Calculated properties

Formula	Symmetry	Case	Theory	Remark	Result
Sn₂Hg₆Se₅Te₃	Pm, #6	-	rVV10	-	average Hg-site bond length (3 nearest neighbors) 2.964 Å
TlInN2	P3m1	+2% biaxial strain in the (10-10) plane	DFT (PBEsol)	-	c 11.90 Å; volumetric mass density 8.657 g/cm3; average nearest-neighbor distance 2.198 Å; d_min(N–first shell) 2.175 Å; maximum distance from N to its first-shell neighbors 2.278 Å; (101̄0) out-of-plane strain -1.851 %
NbWS₂Se₂	-	two-dimensional crystal	DFT (PBEsol)	doubtful	work function 5.77 eV
SrMn12Fe	Fm-3c	-	DFT (PBE)	-	average volume per atom 12.5 Å³ per atom
Nb₆PbSn	Pm3̄, #200	-	WC	doubtful: it includes the strain energy of another functional's geometry	ΔEf -0.08 eV per atom
CaCu₂O₂	I4₁/amd, #141	-0.8% uniaxial strain along [110]	DFT (PBE)	doubtful	longitudinal stress in uniaxial tension (+) or compression (−) -0.474 GPa
YSc₂Ga₂N₅	Imm2, #44	+1.6% uniaxial strain along [001], other dimensions held	DFT-LDA	-	me* 0.30 mₑ
Na₂MgCd	P6₃/mmc, #194	+4.5% uniaxial strain along [1-100], other dimensions held	DFT-LDA	-	wavenumber of the lowest-lying optical phonon at the Brillouin zone centre (negative if imaginary) 36.86 1/cm